TiV2CN2 (P-3m1) by PBEsol -> C33 552.4 GPa, C44 235.1 GPa, orientationally averaged unscreened plasma frequency 5.962 eV, ħω_p,ab 5.922 eV, intraband plasma energy for polarisation parallel to the c axis 6.040 eV, ρ × λ (directional average) 6.423 10⁻¹⁶ Ω m²
TiNiSi4 (P4/mmm) by PBEsol -> C33 271.2 GPa, C44 123.2 GPa, orientationally averaged unscreened plasma frequency 4.069 eV, ħω_p,ab 3.930 eV, intraband plasma energy for polarisation parallel to the c axis 4.334 eV, ρ × λ (directional average) 15.93 10⁻¹⁶ Ω m²
CaCu2Ag2 (I4/mmm) by PBEsol -> C33 121.7 GPa, C44 28.71 GPa, orientationally averaged unscreened plasma frequency 5.598 eV, ħω_p,ab 5.435 eV, intraband plasma energy for polarisation parallel to the c axis 5.912 eV, ρ × λ (directional average) 12.61 10⁻¹⁶ Ω m²
Hf3ON (R3m) by PBEsol -> C33 335.3 GPa, C44 116.1 GPa, orientationally averaged unscreened plasma frequency 4.918 eV, ħω_p,ab 3.995 eV, intraband plasma energy for polarisation parallel to the c axis 6.376 eV, ρ × λ (directional average) 12.74 10⁻¹⁶ Ω m²
Sr2Au3Si (R-3m) by PBEsol -> C33 121.8 GPa, C44 28.70 GPa, Poisson's ratio (Voigt–Reuss–Hill average) 0.326, speed of sound (longitudinal, polycrystalline) 3.434 km s⁻¹, transverse wave speed cT in a polycrystalline solid 1.747 km s⁻¹, elastic Debye temperature θD 210.2 K
Hf3C2F (P-3m1) by PBEsol -> C33 179.3 GPa, C44 33.63 GPa, Poisson's ratio (Voigt–Reuss–Hill average) 0.330, speed of sound (longitudinal, polycrystalline) 4.361 km s⁻¹, transverse wave speed cT in a polycrystalline solid 2.199 km s⁻¹, elastic Debye temperature θD 311.8 K
HfNb3CN3 (P3m1) by PBEsol -> C33 608.3 GPa, C44 140.4 GPa, Poisson's ratio (Voigt–Reuss–Hill average) 0.270, speed of sound (longitudinal, polycrystalline) 7.434 km s⁻¹, transverse wave speed cT in a polycrystalline solid 4.171 km s⁻¹, elastic Debye temperature θD 625.2 K
ZrNiGe (P63mc) by PBEsol -> C33 233.0 GPa, C44 105.8 GPa, orientationally averaged unscreened plasma frequency 1.905 eV, ħω_p,ab 2.084 eV, intraband plasma energy for polarisation parallel to the c axis 1.483 eV, ρ × λ (directional average) 44.53 10⁻¹⁶ Ω m²
ZrTiPd (P4/mmm) by PBEsol -> C33 161.0 GPa, C44 75.29 GPa, orientationally averaged unscreened plasma frequency 3.841 eV, ħω_p,ab 4.064 eV, intraband plasma energy for polarisation parallel to the c axis 3.349 eV, ρ × λ (directional average) 13.52 10⁻¹⁶ Ω m²
CaZr2Pt2 (I4/mmm) by HSE06 -> C33 146.0 GPa, C44 32.86 GPa, Poisson's ratio (Voigt–Reuss–Hill average) 0.341, speed of sound (longitudinal, polycrystalline) 4.369 km s⁻¹, transverse wave speed cT in a polycrystalline solid 2.145 km s⁻¹, elastic Debye temperature θD 252.2 K
LiSiNO (R3m) by PBEsol -> C33 181.1 GPa, C44 36.09 GPa, Poisson's ratio (Voigt–Reuss–Hill average) 0.255, speed of sound (longitudinal, polycrystalline) 8.824 km s⁻¹, transverse wave speed cT in a polycrystalline solid 5.058 km s⁻¹, elastic Debye temperature θD 789.3 K
Ta2W3N5 (P-6m2) by PBEsol -> C33 755.4 GPa, C44 161.1 GPa, Poisson's ratio (Voigt–Reuss–Hill average) 0.276, speed of sound (longitudinal, polycrystalline) 6.436 km s⁻¹, transverse wave speed cT in a polycrystalline solid 3.580 km s⁻¹, elastic Debye temperature θD 545.9 K
Cr4C5 (I4/m) by PBEsol -> C33 630.6 GPa, C44 119.5 GPa, Poisson's ratio (Voigt–Reuss–Hill average) 0.362
HgHfF6 (R-3) by PBEsol -> C33 20.58 GPa, C44 10.73 GPa, Poisson's ratio (Voigt–Reuss–Hill average) 0.031, speed of sound (longitudinal, polycrystalline) 1.633 km s⁻¹, transverse wave speed cT in a polycrystalline solid 1.136 km s⁻¹, elastic Debye temperature θD 138.9 K
Ca2AuZn3 (R-3m) by PBEsol -> C33 111.8 GPa, C44 31.18 GPa, orientationally averaged unscreened plasma frequency 5.922 eV, ħω_p,ab 6.016 eV, intraband plasma energy for polarisation parallel to the c axis 5.729 eV, ρ × λ (directional average) 10.99 10⁻¹⁶ Ω m²
IrPtGe4 (P4/mmm) by PBEsol -> C33 176.8 GPa, C44 32.38 GPa, Poisson's ratio (Voigt–Reuss–Hill average) 0.407, speed of sound (longitudinal, polycrystalline) 4.170 km s⁻¹, transverse wave speed cT in a polycrystalline solid 1.654 km s⁻¹, elastic Debye temperature θD 215.1 K